First-principles data

We ran r2SCAN+rVV10//rev-vdW-DF2 on the surface reaction SiH<sub>3</sub>Cl(ads) → SiH<sub>2</sub>Cl(ads) + H(ads) on Ni/Si-terminated NiSi(111) initially covered with CH<sub>2</sub>CHCH<sub>2</sub> at 1.7 per nm² (slab area 1.16 × 10⁻¹⁴ cm² per cell) (remark: not checked against measurements) and found that its reaction energy (each species adsorbed separately) is -1.21 eV.

We ran HSE06-D3(BJ)//r2SCAN+rVV10 on the etch step (*Si)SiCl3 + H2O(g) → *SiH + SiCl3(OH)(g) (H2O breaking the last Si-Si back bond; once the site has reacted with 2 Cl2) on Si(100)-(2×1), with one Cl on each dimer atom (1.18 nm² cell) (remark: not checked against measurements; includes the strain of a crowded layer; may include the relief of strain in an etched pit) and found that its reaction energy (from the separated reactants to the separated products) is -2.80 eV, its reaction energy (from the separated reactants to the adsorbed products, before desorption) is -3.27 eV and its desorption energy of the gaseous product is 0.48 eV.

We ran r2SCAN+rVV10//rev-vdW-DF2 on the reaction SiF<sub>2</sub>CH<sub>3</sub>* → CH<sub>3</sub>* + SiF<sub>2</sub>* on Si/Ti-terminated C54-TiSi<sub>2</sub>(131) (axes a < b < c) (remark: not checked against measurements) and found that its reaction energy (each species adsorbed separately) is 0.21 eV.

We ran RPBE//rev-vdW-DF2 on cyclo[CCCH<sub>2</sub>CH<sub>2</sub>CCCHCH](ads) + O(ads) → cyclo[CCCH<sub>2</sub>CHCCCHCH](ads) + OH(ads) on Ir(100) (remark: not checked against measurements) and found that its reaction energy (each species adsorbed separately) is -0.03 eV.

We ran rev-vdW-DF2//r2SCAN+rVV10 on the reaction Co(C5H5)(CO)* → Co(C5H5)* + CO* (further dissociation; following CoCp(CO)2 → Co(C5H5)(CO)* + CO*; the grafted Co is bonded to three Pt of the surface) on uncovered Pt(111) surface (slab model with a 1.07 nm² lateral cell) (remark: not checked against measurements; its electronic state is in doubt; the initial surface has a lower form) and found that its reaction energy is -0.50 eV.

When the reaction Ta-N + H2 → Ta-H + H-N of one molecule with one Ta-N bond in Ta<sub>3</sub>N<sub>5</sub> (amorphous) (for a single typical 2.01 Å bond, target Ta 6-fold coordinated by N, leaving N 4-fold by Ta at 87°, 94° and 152° to the bond) is calculated with PBE0-D3(BJ) on r2SCAN+rVV10 geometries (remark: the same calculation in r2SCAN+rVV10 missed its lab check on reaction energies; a learned potential made the glass; other bonds change too; the search is unsure in glasses with a metal; the attacked bond doesn't fully break), the reaction energy (from the free gas and the empty glass, negative if favourable) is 0.91 eV.

We ran r2SCAN on r2SCAN+rVV10 geometries on the reaction In-O + HBr → In-Br + H-O of one molecule with one In-O bond in In<sub>2</sub>O<sub>3</sub> (amorphous) (for a single typical 2.24 Å bond, target In 6-fold coordinated by O, leaving O 4-fold by In at 90°, 110° and 167° to the bond) (remark: the same calculation in r2SCAN+rVV10 missed its lab check on reaction energies; a learned potential made the glass; other bonds change too; the search is unsure in glasses with a metal; the molecule falls apart with no barrier; the energy may include a settling of the glass) and found that its reaction energy (from the free gas and the empty glass, negative if favourable) is 1.92 eV.

We ran RPBE//rev-vdW-DF2 on the surface reaction MoOCl<sub>3</sub>(a) → MoOCl<sub>2</sub>(a) + Cl(a) on the Si termination of Mo<sub>3</sub>Si(110) in the presence of 17.7 preadsorbed Si atoms per nm² (slab area 1.35 × 10⁻¹⁴ cm² per cell) (remark: this method puts whole depositions too far uphill; the surface itself rearranges; an adsorbed state may be short-lived; the search may have missed a lower arrangement of the layer) and found that its reaction energy (each species adsorbed separately) is -0.68 eV.

We ran HSE06-D3(BJ)//r2SCAN+rVV10 on the reaction SiH3(g) + H* → SiH4(g) (abstraction by a radical) at a surface Sn atom next to Ge on H-terminated Ge(001)-(2×1) (slab model with a 2.56 nm² lateral cell) (remark: not checked against measurements) and found that its reaction energy (from the separated reactants to the separated products) is -1.17 eV, its reaction energy (from the separated reactants to the adsorbed products, before desorption) is -1.50 eV and its desorption energy of the gaseous product is 0.33 eV.

When CH<sub>3</sub>CNCH(CH<sub>2</sub>)CH<sub>2</sub>* dissociation to CH<sub>2</sub>CH(CH<sub>2</sub>)N* + CH<sub>3</sub>C* on NiAl(100)-Al is calculated with RPBE//rev-vdW-DF2 (remark: not checked against measurements), the reaction energy (each species adsorbed separately) is -0.76 eV.

We ran rev-vdW-DF2 on the reaction Hf(N(CH3)2)3(NH2)(Cp)* → Hf(N(CH3)2)2(NH2)(Cp)* + N(CH3)2* on Hf/N-terminated HfN(100) (remark: this method puts whole depositions too far uphill) and found that its reaction energy (each species adsorbed separately) is -0.54 eV.

When the reaction Si-O + H2S → Si-SH + H-O of one molecule with one Si-O bond in P-doped amorphous SiO2 (PSG) with eight Si atoms for every P atom (simulation cell Si<sub>32</sub>P<sub>4</sub>O<sub>74</sub>) (lowest located in a site search for this bond type) is calculated with PBE0-D3(BJ) on r2SCAN+rVV10 geometries (remark: the same calculation in r2SCAN+rVV10 missed its lab check on reaction energies; the glass is a bond-switching model), the reaction energy (from the free gas and the empty glass, negative if favourable) is 0.02 eV.

We ran RPBE//r2SCAN+rVV10 on the reaction O-H* + MgCp2 → O-Mg(C5H5)* + CpH (first ligand exchange) on hydroxylated monoclinic HfO2(-111), with 2.3 terminal OH and 2.3 bridging OH per nm² (1.31 nm² cell) (remark: not checked against measurements; other bonds change too) and found that its reaction energy (from the separated reactants to the separated products) is -0.52 eV, its reaction energy (from the separated reactants to the adsorbed products, before desorption) is -0.05 eV and its desorption energy of the gaseous product is -0.47 eV.

We ran optB88-vdW//rev-vdW-DF2 on the reaction CH3NH* → CH2NH* + H* on Mo/Si-terminated tetragonal MoSi2(110) (remark: not checked against measurements) and found that its reaction energy (each species adsorbed separately) is 0.03 eV.

We ran rev-vdW-DF2 on the elementary step *N<sub>2</sub>H<sub>4</sub> → 2 *NH<sub>2</sub> on Mo(110) in the presence of 3.6 preadsorbed PF<sub>3</sub> species per nm² (slab area 1.12 × 10⁻¹⁴ cm² per cell) (remark: not checked against measurements) and found that its reaction energy (each species adsorbed separately) is -2.30 eV.

When the reaction N2* → 2 N* on Si-terminated NbSi2(10-12) precovered with 5.9 N per nm² (1.53 nm² cell) is calculated with RPBE//rev-vdW-DF2 (remark: not checked against measurements; the surface itself rearranges; the layer rearranges into a lower form than its reference), the reaction energy (each species adsorbed separately) is -0.96 eV.